Computed values

We ran DFT-PBEsol on the band of the Si-C stretch of CH2 bonded to C and Si (mixed with the skeletal bend at Si bonded to C, two Cl and O; symmetric Si-O stretch of O bonded to two Si; one mode per cell) at the reacting site after the step O-H* + Si(nPr)Cl3 → O-Si(nPr)Cl2* + HCl on alpha-cristobalite SiO₂ (101) surface carrying 4.9 × 10¹⁴ single silanols/cm² (1.6 nm² supercell) (remark: not checked against measurements; the product may have lower forms; rough, from few k-points) and found that its infrared intensity (per cell, summed over both in-plane directions) is 64 km/mol.
When the band of the bend of SiH bonded to four Si (2 modes per cell) at the reacting site after the step PH3(g) → PH2* + H* (at an adatom and the nearest rest atom (bare Si and bare Si)) on clean Si(111)-2×2 with adatoms (1.5 nm² supercell) is calculated with DFT-PBEsol (remark: not checked against measurements; the product may have lower forms; rough, from few k-points), the infrared intensity (per cell, summed over both in-plane directions) is 630 km/mol.
When the band of the Si-N stretch of NH2 bonded to Si (mixed with the motion of the slab's own bonds; 2 modes per cell) at the reacting site after the step N-H* + MoCl5 → N-MoCl4* + HCl on β-phase Si₃N₄ (0001) surface with areal densities of 6.0 NH₂/nm² and 6.0 NH/nm² (1.5 nm² supercell) is calculated with r²SCAN+rVV10 (remark: not checked against measurements; the product may have lower forms), the infrared intensity (per cell, field normal to the surface) is 17 km/mol.
When the band of the Si-N stretch of NH2 bonded to Si (mixed with the motion of the slab's own bonds; antisymmetric Si-N stretch of NH bonded to two Si; 3 modes per cell) on NH₂/OH/NH-terminated amorphous Si₂N₂O (1.7, 3.4 and 3.4 groups/nm², respectively) (1.2 nm² supercell) is calculated with rev-vdW-DF2 (remark: not checked against measurements; one small patch, and a learned potential made the glass), the infrared intensity (per cell, field normal to the surface) is 67 km/mol.
When the band of the wag of NH2 bonded to Al (mixed with the torsion of NH2 bonded to Al; 5 modes per cell) at the reacting site before the step N-H* + MoO2Cl2 → N-MoO2Cl* + HCl on AlN(101̄0) with all Al on-top sites singly occupied by NH₂ and all N on-top sites by H (0.9 nm² supercell) is calculated with DFT-PBEsol (remark: not checked against measurements; less sure, as it couples to atoms that were held; rough, from few k-points), the infrared intensity (per cell, summed over both in-plane directions) is 250 km/mol.
When the band of the rock of CH3 bonded to N (the 3rd highest in wavenumber of 3 such; 2 modes per cell) at the reacting site before the step NMe2* + H* → HNMe2 (earlier: HNMe2 dissociates at a bond to H) on clean (0001) surface of ruthenium (1.0 nm² supercell) is calculated with DFT-PBEsol (remark: not checked against measurements), the infrared intensity (per cell, field normal to the surface) is 0.1 km/mol.
We ran DFT-PBEsol on the band of the antisymmetric Mo-C stretch of C bonded to Mo and O (mixed with the skeletal bend at Mo bonded to five C and O; skeletal bend at C bonded to Mo and O; the lower in wavenumber of 2 such; one mode per cell) at the reacting site after the step Mo(CO)6 → Mo(CO)5* + CO on hydroxylated (1̄11) surface of monoclinic HfO₂ with 2.3 terminal OH/nm² and 2.3 bridging OH/nm² (1.3 nm² supercell) (remark: not checked against measurements; the product may have lower forms) and found that its infrared intensity (per cell, field normal to the surface) is 0.4 km/mol.
When the band of the C-H stretch of CH3 bonded to Si (one mode per cell) at the reacting site after the step SiMe3(NMe2) → SiMe3* + NMe2* on bare α-Al2O3(0001) (1.4 nm² cell) is calculated with DFT-PBEsol (remark: not checked against measurements; the product may have lower forms), the infrared intensity (per cell, field normal to the surface) is 0.0 km/mol.
We ran r²SCAN+rVV10 on the band of the Si-H stretch of SiH bonded to two Ge and Si (one mode per cell) at the reacting site after the step SiH2Cl2(g) → SiHCl2* + H* (at the two atoms of one dimer (bare Si and bare Si)) on clean Si0.25Ge0.75(001)-2×1 (2.5 nm² supercell) (remark: not checked against measurements; this method's intensities are noisy on Si and Ge, and weak ones by twofold or more; the product may have lower forms) and found that its infrared intensity (per cell, field normal to the surface) is 12 km/mol.